CuIn2SnO6 (P-6m2), at 20 gigapascals by LDA -> mean density of states in a window of roughly ±0.2 eV centred on EF 0.256 states/eV per atom, spin polarisation in the vicinity of the Fermi level 58.83 %, largest atomic spin magnetic moment 0.530 Bohr magnetons